DFT results

We ran HSE06 on interstitial fluorine in hexagonal boron nitride and found that its r_min(F–B), charge state q = 0 is 1.47 Å and its r_min(F–B), charge state q = -1 is 1.44 Å.